Calculated properties

When Sn3SiO8 in R-3 is calculated with MACE-MPA-0 (machine-learned potential), the C44 is 96.75 GPa, the Poisson's ratio (Hill) is 0.291, the longitudinal wave velocity of the polycrystalline aggregate is 7.500 km s⁻¹, the transverse wave speed c_T in a polycrystalline solid is 4.075 km s⁻¹ and the Θ_D (elastic) is 620.8 K. When WRuSi in P-62m is calculated with DFT-PBE (remark: doubtful: the average over energy may be far from the value at the Fermi level itself, and can even change the other way), the density of states within about 0.2 eV of the Fermi energy is 0.939 states/eV per atom. We ran PET-MAD-S 1.6 (machine-learned potential) on PdNiSi2 in P4mm (at 1.5 GPa) and found that its mean atomic volume is 13 Å3/atom. We ran DFT-PBE on FeSi-type RuSi in P213 (at 3 GPa) and found that its mean atomic volume is 13 Å3/atom. When unstrained Fe2O3 (maghemite) is measured, the saturation moment per atom is 0.476 μB (powder). We ran DFT-PBEsol on ferric oxide in R-3c (+2% biaxial strain in the (0001) plane) and found that its net spin moment is 0.4 μB/atom. When monoclinic KO3Cl in P21/m (+0.75% shear strain between [100] and [010]) is calculated with DFT-PBEsol, the mean NN distance is 1.755 Å, the shortest K nearest-neighbour distance is 2.782 Å and the distance from K to its farthest first-shell neighbor is 3.148 Å. We ran DFT-PBEsol on Tl6SiGeF14 in Cmmm (at 3 GPa) and found that its harmonic mean of the directional hole effective masses is 1.058 m_e. We ran PET-OMat-S (machine-learned potential) on NdRh3C in Pm-3m (+0.75% biaxial strain in the (001) plane) and found that its total energy per atom referenced to zero strain is 1.167 meV atom⁻¹ and its mean in-plane normal stress in the tension-positive convention is 1.603 GPa. When TaNbFe4In2 in R-3m is calculated with DFT-PBE, the mean atomic volume is 14 Å3/atom. We ran RPBE on CoPd2Ni in P4/mmm (+3% biaxial strain in the (110) plane) and found that its net spin moment is 0.9 μB/atom. When Co3NiSi8 in R-3m (-1% biaxial strain in the (10-10) plane) is calculated with DFT-PBE, the mean atomic volume is 13 Å3/atom. When Sc3AlN4 in R-3m is calculated with PET-OMAD-S (machine-learned potential), the mean atomic volume is 10 Å3/atom. When In2GaAlP4 in I-4 is calculated with PBE+D3 (remark: doubtful: it includes the strain energy of another functional's geometry), the formation energy is -0.4 eV atom⁻¹. When SnGeTi2O8 in Pmmm (+0.8% uniaxial strain along [001]) is calculated with MS2, the theoretical direct band gap is 1.765 eV. When PbCd2Te3 in P3m1 is calculated with PBE+D3 (remark: without LO-TO splitting), the maximum zone-center phonon frequency (no LO-TO splitting) is 154 cm-1. When LiNO3 in R-3c is calculated with DFT-PBE, the static dielectric constant ε_0 is 8.